Calculations on a neutral Ag-on-Hf antisite in HfAgZn (space group P-62m) (27-atom cell, from the pure elements) with r2SCAN-L (remark: doubtful: it includes the strain energy of another functional's geometry) yield a formation energy of 0.62 eV. Calculations on a neutral Al-on-In antisite defect (next to 2 As and 2 P) in Al3As4In3P2 (space group C222, No. 21) (pure-element reservoirs, 24-atom supercell) with PET-OMAD-S+D3(BJ) (machine-learned potential) yield a formation energy of -0.48 eV. With PBEsol, we obtain for the neutral Rh vacancy in MnRh2Zr (space group P4/mmm, No. 123) (pure-element reservoirs, 32-atom supercell) (remark: not the ground state) a formation energy of 2.22 eV. With PBEsol, we obtain for a neutral Ru vacancy (site 1 of 2) in Ti5Ru4Ga (space group P4/mmm) (40-atom cell, from the pure elements) (remark: doubtful) a formation energy of 2.64 eV.